Simulation summary

- Y4AsSe3 (I4/mmm): DFT-r2SCAN shear modulus of elasticity 44 GPa, Young's modulus E 113 GPa
- cubic Ti3NbN4 (Pm-3m): DFT-r2SCAN shear modulus of elasticity 190 GPa, Young's modulus E 472 GPa
- orthorhombic YSbSe3 (Pnma): r2SCAN+rVV10 shear modulus of elasticity 23 GPa, Young's modulus E 58 GPa
- HfNi3Si2 (C2/m): DFT-r2SCAN shear modulus of elasticity 88 GPa, Young's modulus E 229 GPa
- tetragonal Ca2HgZnS4 (I-42m): DFT-r2SCAN shear modulus of elasticity 8 GPa, Young's modulus E 24 GPa
- cubic W31In (Fm-3m): DFT-r2SCAN shear modulus of elasticity 153 GPa, Young's modulus E 394 GPa
- rhombohedral calcium manganese oxide (CaMnO3) (R-3): DFT-r2SCAN shear modulus of elasticity 66 GPa, Young's modulus E 174 GPa
- orthorhombic Hf2HgN (Cmcm): DFT-r2SCAN shear modulus of elasticity 82 GPa, Young's modulus E 211 GPa
- tetragonal Ta2Se (P4/nmm): DFT-r2SCAN shear modulus of elasticity 36 GPa, Young's modulus E 90 GPa
- tetragonal Li4UO5 (I4/m): DFT-r2SCAN shear modulus of elasticity 55 GPa, Young's modulus E 137 GPa
- monoclinic copper(II) tetracyanidoborate (CuB2C8N8) (C2/m): r2SCAN+rVV10 shear modulus of elasticity 9 GPa, Young's modulus E 23 GPa
- orthorhombic MnCo5Al6 (Cmmm): DFT-r2SCAN shear modulus of elasticity 100 GPa, Young's modulus E 248 GPa